Computed values

When CoMnO$_{2}$ (R-3m, no. 166) is calculated with r2SCAN meta-GGA, the highest magnetic moment on any atom is 4.12 Bohr magnetons and the saturation magnetization is 0.00 T.
When europium(III) borate (EuBO$_{3}$) (P2$_{1}$/c, no. 14) is calculated with r2SCAN meta-GGA, the highest magnetic moment on any atom is 5.98 Bohr magnetons, the saturation magnetization is 1.16 T and the energy gain of the FM state over the most stable alternative spin configuration is 1 meV per magnetic atom.
When Mo$_{2}$SiO$_{4}$ (Fddd, no. 70) is calculated with r²SCAN+U, the highest magnetic moment on any atom is 2.10 Bohr magnetons, the saturation magnetization is 0.00 T and the energy gain of the FM state over the most stable alternative spin configuration is -471 meV per magnetic atom.
When MnTiN$_{2}$ (P2/c, no. 13) is calculated with r2SCAN meta-GGA, the highest magnetic moment on any atom is 3.91 Bohr magnetons, the saturation magnetization is 0.00 T, the magnitude of the spin polarisation P at the Fermi energy is 0.00 % and the energy gain of the FM state over the most stable alternative spin configuration is -69 meV per magnetic atom.
We ran r2SCAN meta-GGA on NiZr$_{2}$Te$_{2}$ (R-3m, no. 166) (remark: the magnetic order is undecided) and found that its highest magnetic moment on any atom is 0.16 Bohr magnetons, its saturation magnetization is 0.06 T, its magnitude of the spin polarisation P at the Fermi energy is 38 % and its energy gain of the FM state over the most stable alternative spin configuration is 2 meV per magnetic atom.
We ran r²SCAN+rVV10 on Gd$_{2}$W$_{4}$O$_{15}$ (P2$_{1}$/c, no. 14) (remark: the magnetic order is undecided) and found that its highest magnetic moment on any atom is 6.86 Bohr magnetons, its saturation magnetization is 0.00 T and its energy gain of the FM state over the most stable alternative spin configuration is 0.0 meV per magnetic atom.
When MnGa$_{2}$AlO$_{6}$ (P-1, no. 2) is calculated with HSE06 hybrid DFT, the highest magnetic moment on any atom is 3.29 Bohr magnetons, the saturation magnetization is 0.00 T and the energy gain of the FM state over the most stable alternative spin configuration is -14 meV per magnetic atom.
When Lu$_{3}$Al$_{3}$V$_{2}$O$_{12}$ (Ia-3d, no. 230) is calculated with r2SCAN meta-GGA (remark: the magnetic order is undecided), the highest magnetic moment on any atom is 1.54 Bohr magnetons, the saturation magnetization is 0.21 T and the energy gain of the FM state over the most stable alternative spin configuration is 1 meV per magnetic atom.
When Mn$_{2}$AsTe (I-42d, no. 122) is calculated with r2SCAN meta-GGA, the highest magnetic moment on any atom is 4.17 Bohr magnetons, the saturation magnetization is 0.95 T, the magnitude of the spin polarisation P at the Fermi energy is 100 % and the energy gain of the FM state over the most stable alternative spin configuration is 29 meV per magnetic atom.
We ran r2SCAN meta-GGA on Zr$_{12}$Sn$_{2}$WTcO$_{32}$ (Fmm2, no. 42) and found that its highest magnetic moment on any atom is 2.25 Bohr magnetons and its saturation magnetization is 0.00 T.
We ran r2SCAN meta-GGA on LaGd$_{5}$Al$_{6}$O$_{18}$ (P2$_{1}$/m, no. 11) (remark: the magnetic order is undecided) and found that its highest magnetic moment on any atom is 6.88 Bohr magnetons, its saturation magnetization is 0.00 T and its energy gain of the FM state over the most stable alternative spin configuration is -2 meV per magnetic atom.
When CoIr2 (P63/mmc) is calculated with r2SCAN meta-GGA, the highest magnetic moment on any atom is 2.15 Bohr magnetons, the saturation magnetization is 0.00 T, the magnitude of the spin polarisation P at the Fermi energy is 0.00 % and the energy gain of the FM state over the most stable alternative spin configuration is -14 meV per magnetic atom.
We ran r²SCAN+rVV10 on Rb$_{7}$Ce$_{4}$GdS$_{12}$ (P2/m, no. 10) (remark: the magnetic order is undecided) and found that its highest magnetic moment on any atom is 6.97 Bohr magnetons, its saturation magnetization is 0.15 T and its energy gain of the FM state over the most stable alternative spin configuration is 0.0 meV per magnetic atom.
When CaNdNiTaO$_{6}$ (P2$_{1}$, no. 4) is calculated with r²SCAN+U (remark: 4f moments left out), the highest magnetic moment on any atom is 1.71 Bohr magnetons, the saturation magnetization is 0.00 T and the energy gain of the FM state over the most stable alternative spin configuration is -5 meV per magnetic atom.
When ordered K$_{0.5}$Na$_{0.5}$LaVO$_{4}$ (P4mm, no. 99) is calculated with r2SCAN meta-GGA, the highest magnetic moment on any atom is 0.67 Bohr magnetons, the saturation magnetization is 0.00 T and the energy gain of the FM state over the most stable alternative spin configuration is -70 meV per magnetic atom.
We ran r2SCAN meta-GGA on trititanium pentaoxide (Ti$_{3}$O$_{5}$) (Cmcm, no. 63) and found that its highest magnetic moment on any atom is 0.52 Bohr magnetons, its saturation magnetization is 0.25 T, its magnitude of the spin polarisation P at the Fermi energy is 100 % and its energy gain of the FM state over the most stable alternative spin configuration is 5 meV per magnetic atom.
When CsTi$_{24}$Ta$_{6}$Ga$_{9}$C$_{18}$O$_{6}$ (P-62m, no. 189) is calculated with r2SCAN meta-GGA (remark: the magnetic order is undecided), the highest magnetic moment on any atom is 0.05 Bohr magnetons, the saturation magnetization is 0.02 T and the magnitude of the spin polarisation P at the Fermi energy is 28 %.
We ran r²SCAN+U on CrTi$_{16}$V$_{7}$O$_{40}$ (P1, no. 1) (remark: the magnetic order is undecided) and found that its highest magnetic moment on any atom is 2.44 Bohr magnetons, its saturation magnetization is 0.09 T and its energy gain of the FM state over the most stable alternative spin configuration is -7 meV per magnetic atom.
We ran r2SCAN meta-GGA on ScVGa$_{4}$ (I-4m2, no. 119) and found that its highest magnetic moment on any atom is 1.75 Bohr magnetons, its saturation magnetization is 0.00 T, its magnitude of the spin polarisation P at the Fermi energy is 0.00 % and its energy gain of the FM state over the most stable alternative spin configuration is -69 meV per magnetic atom.
We ran r2SCAN meta-GGA on Mn$_{2}$AlB (Cmcm, no. 63) and found that its highest magnetic moment on any atom is 3.13 Bohr magnetons, its saturation magnetization is 0.00 T, its magnitude of the spin polarisation P at the Fermi energy is 0.00 % and its energy gain of the FM state over the most stable alternative spin configuration is -23 meV per magnetic atom.
When Ti$_{5}$C$_{4}$Bi (R-3m, no. 166) is calculated with r2SCAN meta-GGA (remark: the magnetic order is undecided), the highest magnetic moment on any atom is 0.28 Bohr magnetons, the saturation magnetization is 0.00 T, the magnitude of the spin polarisation P at the Fermi energy is 0.00 % and the energy gain of the FM state over the most stable alternative spin configuration is -1.6 meV per magnetic atom.
When Cu$_{2}$MgMn$_{2}$O$_{6}$ (C2/m, no. 12) is calculated with r²SCAN+U, the highest magnetic moment on any atom is 2.72 Bohr magnetons, the saturation magnetization is 0.55 T and the energy gain of the FM state over the most stable alternative spin configuration is 1 meV per magnetic atom.
When LiGdMg$_{2}$(BF$_{4}$)$_{8}$ (C2/m, no. 12) is calculated with r²SCAN+rVV10 (remark: the magnetic order is undecided), the highest magnetic moment on any atom is 6.84 Bohr magnetons, the saturation magnetization is 0.16 T and the energy gain of the FM state over the most stable alternative spin configuration is 0.0 meV per magnetic atom.
When Ag$_{2}$FeO$_{4}$ (Fd-3m, no. 227) is calculated with r2SCAN meta-GGA, the highest magnetic moment on any atom is 1.32 Bohr magnetons, the saturation magnetization is 0.00 T and the energy gain of the FM state over the most stable alternative spin configuration is -10 meV per magnetic atom.